DFT results

intermetallic La₃CoIn (space group P6₃/mmc) | r²SCAN | Im ε_inter at ħω = 0.5 eV: 49 | Im ε_inter at ħω = 0.75 eV: 50 | Im ε_inter at ħω = 1 eV: 41 | Im ε_inter at ħω = 1.25 eV: 43 | Im ε_inter at ħω = 1.5 eV: 32 | Im ε_inter at ħω = 2 eV: 18
K2CrHf2S6 (space group C2/m) | r²SCAN | magnetic moment: 0.00 μB/atom
Ca₂Mn₂C₂N (space group C2/m) | r²SCAN | Fermi-level density of states: 0.22 per eV per atom
CaMgPd₂Si₂ (calcium magnesium palladium silicide) (space group P3̄m1) | r²SCAN | volume per atom: 18.2 Å³ per atom
K(H2SeO3)(HSeO3) (space group P21/c) | r²SCAN+rVV10 | conduction-band effective mass 12° off the bc-plane normal: 1.7 mₑ | electron effective mass at 12° from the c axis: 3.3 mₑ | effective mass of electrons along the crystallographic b axis: 6.2 mₑ
intermetallic VW₄Mo (space group P3̄m1) | r²SCAN | Re(ε) at 633 nm: -0.65 | imaginary part of the dielectric function at 633 nm: 25
La12MgIn3 (space group P4/mmm) | r²SCAN | worst-axis resistivity scaling figure of merit ρ0 × λ: 25.3 ×10⁻¹⁶ Ω m² | current spin polarization: -2 %
Nb₂BSb (space group P6₃/mmc) | r²SCAN | ΔHf: -0.53 eV per atom
intermetallic Sc₃PtSn₃ (space group C2/m), tin-119 Mössbauer spectra | r²SCAN | average isomer shift relative to CaSnO₃ or SnO₂: 1.79 mm/s
Ac(CN₂)Cl (space group P2₁/m) | r²SCAN | volume per atom: 17.4 Å³ per atom
Ca4Zr3TaN8 (space group R-3m) | r²SCAN | spectral extent of optical hyperbolicity: 0.00 eV | average interband ε₂ between 800 and 2500 nm: 0.37
SrMgPd2Al (space group I-4m2) | r²SCAN | electric field gradient Vzz at Sr: 4.38 ×10²¹ V/m² | asymmetry parameter η of the Sr EFG tensor: 0.00 | absolute value of eQV_zz/h at the strontium nucleus: 32.3 MHz | frequency of the uppermost Sr NQR line: 5.38 MHz | electric field gradient Vzz at Mg: 0.78 ×10²¹ V/m² | asymmetry parameter η of the Mg EFG tensor: 0.00
Rb₆Be₈O₁₁ (rubidium beryllium oxide) (space group P1̄) | r²SCAN | mean Bader atomic volume of rubidium: 25.6 Å^3 | mean Bader atomic volume of beryllium: 1.6 Å^3 | mean Bader atomic volume of oxygen: 18.1 Å^3
sodium cyanate (space group R3m) | r²SCAN | me* (∥ ab): 0.55 mₑ | effective mass of electrons along the crystallographic c axis: 0.99 mₑ
Rb3Sr2SbO6 (space group C2/m) | r²SCAN | minimum Sb–O interatomic distance: 2.05 Å | minimum Sr–O interatomic distance: 2.53 Å | minimum Rb–O interatomic distance: 2.81 Å
Ir₂SnGe (iridium tin germanide) (space group Pmmn) | r²SCAN | bulk elastic modulus: 185 GPa
Sc₃AuC (scandium gold carbide) (space group Pm3̄m) | r²SCAN | volume magnetization μ0M: 0.17 T | spin polarization P at the Fermi energy: -8 %
K₄Ce₃HfSe₈ (potassium cerium hafnium selenide) (space group R3̄m) | r²SCAN+rVV10 | Fermi-level density of states g(EF) in the presence of SOC: 0.46 per eV per atom
bismuth telluride iodide (space group P6₃mc) | r²SCAN + spin-orbit coupling | VB spin splitting: 220 meV | spin-orbit-induced spin splitting in the conduction band: 320 meV | spin-splitting parameter α of the conduction band: 3.1 eV Å
LiAg₂NpS₄ (lithium silver neptunium sulfide) (space group P2/m) | r²SCAN | electric field gradient Vzz at Li: 0.03 ×10²¹ V/m²
RbLiPm₂Se₄ (rubidium lithium promethium selenide) (space group Cmcm) | HSE06 (remark: 4f levels left out) | calculated min. direct gap: 2.30 eV
intermetallic Ca₂Pt₃CuSn₄ (space group P4̄m2) | r²SCAN | reflectivity for light of wavelength 450 nm: 47 % | reflectivity for light of wavelength 550 nm: 60 % | reflectivity for light of wavelength 633 nm: 63 % | reflectivity for light of wavelength 650 nm: 63 %
MnCr₃(PO₄)₄ (space group Pm) | r²SCAN+U | elastic stiffness constant C44: 68.7 GPa | elastic stiffness constant C55: 63.5 GPa | elastic stiffness constant C66: 48.5 GPa | elastic stiffness constant C15: 0.8 GPa | elastic stiffness constant C25: 0.6 GPa | elastic stiffness constant C35: 2.2 GPa
intermetallic MgAg₄Zn₂Ga₂ (space group C2/m) | r²SCAN | ΔHf: -0.03 eV per atom